Task: estimate the HSE06 result for AgPdZn2 (P4/mmm, no. 123) (remark: doubtful: it includes the strain energy of another functional's geometry).
Answer: enthalpy of formation -0.37 eV atom⁻¹

Task: estimate the OFR2 result for MgAuPtAl (F-43m, no. 216).
Answer: enthalpy of formation -0.68 eV atom⁻¹

Task: estimate the r2SCAN result for InAl2P2As (I-4m2, no. 119).
Answer: enthalpy of formation -0.58 eV atom⁻¹

Task: estimate the PET-MAD-S 1.6 (machine-learned potential) result for ordered CsTaTe0.5S0.5Se2 (P1, no. 1).
Answer: enthalpy of formation -1.15 eV atom⁻¹